Calculated properties

- interstitial oxygen near the interface between amorphous Al₂O₃ and the underlying amorphous InGaZn₄O₇, 0.1 Å into a-Al₂O₃ from interface 1, q = +2: 2 O neighbors, q = -2: 2 Al + 3 Zn neighbors, E_F = E_VBM(a-InGaZn₄O₇), O₂ molecule reference: r²SCAN (remark: one site in one model; not converged with the cell's size; not checked against measurements) E_f (q = 0) 1.27 eV
- H adatom on Ir(111) precovered with 5.0 CH₃C per nm², 1.61 nm² of surface per periodic cell: rev-vdW-DF2 (remark: this method missed its lab check on clean surfaces; the clean surface's cell may differ in width) ΔE_ads relative to the clean surface (positive = weaker adsorption) 0.05 eV
- solid Mo(iPr-amd)(C3H7N)Cl3 (C3H7N has SMILES CC(C)[N-2]), molecular crystal, SG P21/c, 8 f.u./primitive cell, hypothetical packing from the W analog, disordered structure modeled as ordered: rev-vdW-DF2 average Mo–Cl bond length 2.389 angstrom, average Mo–N bond length 2.010 angstrom, nearest Cl–H distance between neighboring molecules 2.54 angstrom, nearest C–H distance between neighboring molecules 2.57 angstrom, shortest intermolecular H···H distance 2.17 angstrom
- theta-Al₂O₃ in C2/m, complex formed by a silicon-for-aluminum substitution and a nitrogen-for-oxygen substitution, charge +1, spin 1/2, on the Al site with 4 O at a mean 1.77 Å and the O site with 3 Al at a mean 1.79 Å, about C1 symmetry, nucleus: O with 3 Al at 1.76 to 1.88 Å, 2.73 Å from the atom with the most spin: HSE ¹⁷O HFC principal value A_ii (lowest in magnitude) 1.04 MHz, principal component of A(¹⁷O) with the second-largest magnitude 1.08 MHz, ¹⁷O A-tensor eigenvalue of largest magnitude -7.47 MHz, A_iso^core(¹⁷O) 2.06 MHz
- ZrO₂ in the polar orthorhombic phase (space group Pca2_1, No. 29) with uncompensated V_O on 3.12% of O sites, (001) thin film, ε_biaxial = -2%, Zr₃₂O₆₂ supercell, coherent switching via Pbcm with oxygen passing through the cation layers: r²SCAN (remark: the same calculation in r2SCAN+rVV10 missed its lab check; real films switch at far lower fields) E_c,int from the path's maximum slope, forward direction 16.0 MV/cm, homogeneous-switching coercive field from the path's steepest slope, backward 15.8 MV/cm
- YAG (Y3Al5O12) in Ia-3d, interstitial Fe: r2SCAN with HSE06 band edges (remark: a lower state may be missing; less sure for a partly filled d or f shell; an unsure finite-size correction; the carriers may be the host's own; a charge may not be stable; the host's gap may be too narrow) transition level ε(3+/4+) measured from the VBM 0.47 eV, transition level ε(3+/4+) measured down from the CBM 5.79 eV
- HCl-assisted oxidation by H₂O₂ in water of the Ge-Si bond in a GeH₂(OH)-SiH₃ cluster representing SiGe, extra explicit H2O: 3, etchant: 1 M and preassociated, oxidation: multistep: r2SCAN-D4/SMD//B3LYP-D4 (remark: this method missed its lab check; ωB97M-V's barriers for Ge and SiGe are far above those from measured etch rates) overall free-energy barrier ΔG‡ (25 °C, largest climb from the reactants or any earlier minimum) 74.3 kJ mol⁻¹, lg(k/s⁻¹) per bond from Eyring theory at 25 °C and c(preassociated etchant) = 1 mol/L -0.2
- amorphous In-Ga-Zn oxide (In:Ga:Zn = 1:3:6), O atom (bonded to 2 Ga and 1 Zn; 2.91 Å from the defect) at an O vacancy holding one H (charge -1; as H on metal; the missing O was bonded to 1 Ga and 3 Zn; nearest metals Zn at 1.5 Å, Ga at 1.7 Å, Zn at 2.0 Å, Zn at 2.3 Å and Ga at 3.5 Å): LAK on r2SCAN geometries (remark: such values missed their lab check; a learned potential made the glass; metals trap two of the electrons, and in HSE06 such forms are almost never as stable as charge +1) ¹⁷O NMR quadrupolar coupling parameter C_Q 5.57 MHz